Mg10InAs (Amm2), neutral As-on-Mg antisite (site 3 of 7), 36-atom cell / DFT-PBEsol / mean outward shift of the defect site's first shell of neighbours: -0.028 Å / largest shift of a host atom: 0.397 Å